DFT (r2SCAN) predicts that CsMgZn₃As₃ [Pmm2] has a reciprocal of the direction-averaged inverse hole effective mass of 0.331 m_e.
DFT (PBEsol) gives CaPtSiGe2 [I4mm] an average DOS within approximately ±0.2 eV of the Fermi level of 0.320 states/eV per atom.
hybrid DFT (HSE06) gives YLuAl6 [P-6m2] (remark: doubtful) an average DOS within approximately ±0.2 eV of the Fermi level of 0.265 states/eV per atom.
HSEsol gives Cu₅ZnSe [P4/mmm] a volume of 13.5 Å3/atom.
DFT (PBEsol) predicts that ScGaAlN₃ [I4mm] (under 5 GPa) (remark: without LO-TO splitting) has a maximum zone-center phonon frequency (no LO-TO splitting) of 728 cm^-1.
GAM gives In₂PAs [P2₁/m] a lowest Γ-point phonon frequency excluding acoustic modes (imaginary reported as negative) of 43.07 cm^-1.
rSCAN predicts that LiAgTaNbO₆ [R3] has a volume of 11.6 Å3/atom.
hybrid DFT (HSE06) predicts that HfAg₂ [P4/nmm] has a volume of 19.3 Å3/atom.